Simulation summary

(110)-oriented FeTa surface (Pm-3m), slab thickness = 6.4 Å by HSE06 hybrid DFT (remark: doubtful: it includes the strain energy of another functional's geometry) => γ_surf 2.8 J m⁻²
(11-20)-oriented NiSrH6 surface (R-3m), slab thickness = 4.7 Å by HSE06 hybrid DFT => γ_surf 0.5 J m⁻²
(110)-oriented NiCo2Fe surface (P4mm), slab thickness = 7.0 Å by HSE06 hybrid DFT (remark: doubtful: it includes the strain energy of another functional's geometry) => γ_surf 1.8 J m⁻²
(111)-oriented fcc cobalt metal surface, slab thickness = 4.0 Å by DFT (PBEsol) => γ_surf 2.4 J m⁻²; vs measured: Co (Fm-3m): mean surface energy 2.282 J/m² (high temperature, near melting point)
Cu8Se (I4/mmm), (100) surface, 3.9 Å film by DFT-LDA (remark: doubtful: it includes the strain energy of another functional's geometry) => γ_surf 2.3 J m⁻²
(10-10)-oriented InTi2N surface (P63/mmc), slab thickness = 10.6 Å by DFT-LDA (remark: doubtful: it includes the strain energy of another functional's geometry) => γ_surf 2.6 J m⁻²
(10-10)-oriented D019 InTi3 surface (P63/mmc), slab thickness = 10.1 Å by DFT (PBEsol) => γ_surf 1.8 J m⁻²
(10-11)-oriented Zr2Mg surface (C2/m), slab thickness = 10.9 Å by EAM (force field) => γ_surf 1.3 J m⁻²
(11-20)-oriented MoTa2N3 surface (P-6m2), slab thickness = 4.4 Å by HSE06 hybrid DFT (remark: doubtful: it includes the strain energy of another functional's geometry) => γ_surf 3.0 J m⁻²
(010)-oriented Ge3SiC4 surface (Cm), slab thickness = 9.8 Å by DFT (PBEsol) => γ_surf 0.9 J m⁻²
Ba2MgSeO6 (Fm-3m), (110) surface, 11.2 Å film by DFT (PBEsol) => γ_surf 1.1 J m⁻²
Nb4AlB (P4/mcc), (101) surface, 5.8 Å film by DFT (PBEsol) => γ_surf 2.7 J m⁻²